Calculations on a C atom (in C6H19HfN3; bonded to 3 H and N; C-N 1.46 Å; one of 4 alike) of reacted Hf(NMe2)4 (split into C6H19HfN3 (with H from the slab, on Hf and O) and C2H7N (with H from the slab, with no bond to the surface)) on (-111) face of monoclinic-phase HfO2 hydroxylated to 2.3 terminal and 2.3 bridging OH nm⁻² with 2.3 coadsorbed H2O nm⁻² (coverage 0.76 per nm²) with r2SCAN on r2SCAN+rVV10 geometries (remark: other products may be lower) yield a ground-state partial charge on C from Bader analysis of 0.31 e, a Bader charge on core-ionised C, counting the hole's positive charge of -0.80 e, an extra electrons in the adsorbate's Bader volumes with the core hole relative to the ground state (overestimate of charge transfer) of 0.17 and a spread of the C 1s initial-state shifts across like atoms (highest minus lowest) of 0.59 eV. With DFT-PBEsol, we obtain for monoclinic (P21/c) ZrO2 with Y on 3.12% of the cation sites and V on 3.12% of the cation sites (stress-free, one quasi-random Zr30YVO64 cell) (remark: not checked against measurements) an energy relative to the polar orthorhombic Pca2_1 phase of -44.8 meV per formula unit.